Simulation summary

PZT 50/50 (Amm2, no. 38) | MACE-MPA-0 (machine-learned potential) (remark: doubtful: it relaxed to a cell whose proportions differ from the given one's by over 8%; without LO-TO splitting) | highest optical phonon frequency at Γ 786 cm^-1
InGaPBi (Cm, no. 8) | SevenNet-l3i5 (machine-learned potential) (remark: without LO-TO splitting) | highest optical phonon frequency at Γ 322 cm^-1
Ga6AlP2As5 (Cm), +1% uniaxial strain along [100] | GFN1-xTB (tight binding) | strain energy E$_{s}$ 0.432 meV atom⁻¹ | stress along the uniaxial loading direction (positive for tension) 0.619 GPa
zinc-blende boron phosphide, +3% equibiaxial strain in (001) | GGA-PBEsol | frequency of the lowest Γ-point optical mode (negative values denote imaginary frequencies) 770.1 cm^-1
Zn$_{7}$HgSeTe$_{7}$ (Pm, no. 6), uniaxial strain ε = +2% along [001] | HSE06@PBE | calculated VBM–CBM gap 1.20 eV
rock-salt scandium nitride (Fm$\bar{3}$m, no. 225) | GW (G₀W₀@PBE) | calculated minimum direct energy gap 1.779 eV; vs experiment: smallest direct gap 2.1 eV (rock-salt)
InScSe3 (P63/mmc) | MACE-MPA-0 (machine-learned potential) | polycrystalline shear modulus in the Voigt-Reuss-Hill approximation 12.12 GPa | modulus of elasticity (Hill average) 33.80 GPa | C11 76.18 GPa | C12 68.81 GPa | C13 24.63 GPa | C33 95.47 GPa
Li$_{2}$SnMoO$_{6}$ (lithium tin molybdenum oxide) (R$\bar{3}$, no. 148), -4.5% equibiaxial strain in (0001) | LDA | unit cell dimension a 4.814 Å | cell length c 14.44 Å | calculated density 5.581 g/cm^3 | ⟨d$_{NN}$⟩ 1.876 Å | d$_{min}$(O–first shell) 1.855 Å | maximum distance from O to its first-shell neighbors 2.031 Å